DFT results

GaIn2PAs2 (space group P1, triclinic), Ge_P defect, 1/6 substitution by r2SCAN -> lattice parameter a 5.884 Å, b 7.250 Å, c-axis lattice parameter 8.352 Å, average of the 4 shortest interatomic distances from the doping site 2.548 Å, change in average atomic volume 0.674 %
PdRh3 (space group P4/mmm, tetragonal), (110) surface plane, film thickness 7.6 Å by PBEsol -> work function 5.23 eV
Bi3Mg4Rb (space group P4/mmm, tetragonal), V_Mg^0 defect, supercell of 32 atoms by HSE06 -> calculated maximum gap around the Fermi energy 0.666 eV, calculated HOMO-LUMO gap 0.000 eV
Rh2CaSi2 (space group I4/mmm, tetragonal), (100) surface plane, film thickness 8.1 Å by SCAN+rVV10 -> calculated energy band gap 0.00 eV
InTi4, thin (010)-oriented layer, film thickness ca. 8 Å, Miller indices {001} in the underlying tetragonal lattice, Tl substitution at the outermost In positions by PBEsol -> average nearest-neighbor distance 2.790 Å, thickness d from the bottommost to the topmost atom 6.413 Å, shortest interatomic distance between a substituted site and the remainder of the film 3.060 Å
Fe4YGe2, thin (100)-oriented layer, thickness t ≈ 7 Å by AM05 -> calculated energy band gap 0.00 eV
Rh6YSi4 (space group P-6m2, hexagonal), V_Rh^0 defect (4-fold site), supercell of 33 atoms by HISS -> near-Fermi-level density of states (DOS, window half-width ≈ 0.4 eV) 0.248 states/eV per atom
Fe7Co (space group Fm-3m) by PBEsol (remark: doubtful) -> formation energy 0.06 eV per atom